r2SCAN meta-GGA predicts that a neutral Co-on-Ir antisite in W2IrCo (space group P4/mmm) (32-atom cell, from the pure elements) has a ΔEf of 1.1 eV.

r²SCAN+SOC predicts that a (100)-oriented surface of tetragonal ZrTiCu (space group I4mm, #107) (9.2 Å film) has a workfunction of 3.6 eV.

r²SCAN+rVV10 predicts that orthorhombic WCo5Pt6 (space group Cmmm, #65) has a density of states N(E) averaged over approximately EF ± 0.4 eV of 0.693 states/eV per atom, a spin polarization near the Fermi level of -39.89 % and a maximum spin magnetic moment on a single atom of 2.192 Bohr magnetons.

DFT (PBEsol) gives tetragonal Nb8Ni3Pt (space group I4mm, #107) a volume per atom of 16 A^3/atom.

r2SCAN meta-GGA predicts that tetragonal magnesium indium selenide (space group P-42m, #111) has a calculated largest energy gap near the Fermi level of 1.592 eV and a calculated energy gap between occupied and unoccupied states of 1.592 eV.

DFT (PBEsol) predicts that a (11-20)-oriented surface of hexagonal Nb4C2SiGe (space group P-6m2, #187) (4.8 Å film) has a density of states N(E) averaged over approximately EF ± 0.2 eV of 0.435 states/eV per atom.

r2SCAN meta-GGA predicts that Ni replacing Al (Ni_Al) in pseudobrookite-type aluminum titanate (12.5% Ni) (remark: doubtful: the run may have ended in a false, metastable or unconverged electronic or spin state) has a net spin magnetic moment per cell of 3 Bohr magnetons and a maximum spin magnetic moment on a single atom of 2.006 Bohr magnetons.

r²SCAN+SOC gives the (100) surface of Sc2MoGa5 (space group I4mm) (15.3 Å film) a workfunction of 4.4 eV.

HSE06 hybrid DFT predicts that the (100) surface of AgSn4Sb5 (space group I4/mmm) (8.5 Å film) (remark: doubtful: it includes the strain energy of another functional's geometry) has a surface energy of 0.2 J m-2.

PET-OMat-S (machine-learned potential) gives monoclinic NbWAl6 (space group C2/m, #12) a G_VRH of 86.77 GPa, a VRH Young's modulus of 213.7 GPa, a VRH Poisson's ratio of 0.231, a speed of sound (longitudinal, polycrystalline) of 6.516 km s⁻¹, a polycrystalline transverse sound velocity of 3.852 km s⁻¹ and a Debye temperature (elastic) of 508.8 K.

r²SCAN+rVV10 gives NbCr2Se5S (space group Cm) an E_f of -0.8 eV atom⁻¹.

r2SCAN meta-GGA gives a (0001)-oriented surface of rhombohedral Y2Pt6Si (space group R-3m, #166) (5.8 Å film) a workfunction of 4.7 eV.

r2SCAN meta-GGA predicts that triclinic Hf2Nb2TaTi3C8 (space group P1, #1) has a mass density of 8.990 g cm⁻³, a nearest-neighbor distance averaged over all atoms of 2.207 angstrom, a lattice constant a of 5.461 angstrom, a unit-cell edge length b of 6.317 angstrom, a lattice constant c of 6.319 angstrom and a mean interatomic distance between titanium and its 6 nearest neighbouring atoms of 2.207 angstrom.

HSE06 hybrid DFT predicts that a neutral Sb vacancy (site 1 of 3) in In6Ga2As5Sb3 (space group Cm) (32-atom cell) (remark: doubtful: a missing or small moment may come from starting with too little spin, or none) has a net spin magnetic moment per cell of 0.000 Bohr magnetons and a maximum spin magnetic moment on a single atom of 0.000 Bohr magnetons.

rVV10 predicts that I replacing Te (I_Te) in tetragonal TaSiTe (space group P4/nmm, #129) (1 in 8) has a density of states N(E) averaged over approximately EF ± 0.4 eV of 0.475 states/eV per atom.

DFT (PBEsol) predicts that N replacing C (N_C) in monoclinic Ti3TaC (space group C2/m, #12) (1 in 6) has a density of states N(E) averaged over approximately EF ± 0.4 eV of 0.992 states/eV per atom.